Compound  Symmetry  Case  Method  Remark  Result
delta′-NbN  P6$_3$/mmc, #194  -3% biaxial strain in the (10-10) plane  GGA-PBEsol  without LO-TO splitting  highest-frequency Γ mode without LO–TO splitting 718 cm-1
Nb$_3$V$_2$CN$_4$  Amm2, #38  +3% biaxial strain in the (010) plane  r²SCAN  -  a-axis lattice constant 2.875 Å; unit cell dimension b 2.855 Å; c-axis lattice parameter 25.69 Å; theoretical density 7.066 g/cc; average nearest-neighbor distance ⟨d$_{NN}$⟩ 2.195 Å; d$_{min}$(Nb–first shell) 2.206 Å
NiCuIn  P3m1, #156  -  GGA-PBEsol  -  volume per atom 13.9 Å³/atom
Hf$_3$Ti$_2$N$_5$  C2/m, #12  +1.5% biaxial strain in the (100) plane  r²SCAN  -  calculated band gap E$_g$ 0.00 eV
Sn$_5$Si  P-3m1, #164  -  PW91  -  Voigt–Reuss–Hill shear modulus 21.52 GPa; Young's modulus (Voigt–Reuss–Hill average) 54.76 GPa; c$_{11}$ 70.73 GPa; c$_{12}$ 28.49 GPa; c$_{13}$ 21.51 GPa; c$_{33}$ 76.90 GPa
Nb4ZrSe9Te  P3m1  -  PBE+D3(BJ)  -  volume per atom 21.6 Å³/atom
YAH (YAlO$_3$)  -  +3% biaxial strain in the (11-20) plane  vdW-DF-C09  -  energy relative to the unstrained structure 18.10 meV per atom; mean in-plane normal stress in the tension-positive convention 8.181 GPa
LaYSc$_2$O$_6$  P-6m2, #187  +2% uniaxial strain along [1-100]  PET-OMAD-S (machine-learned potential)  -  energy relative to the unstrained structure 2.658 meV per atom; uniaxial stress σ (positive in tension) 2.971 GPa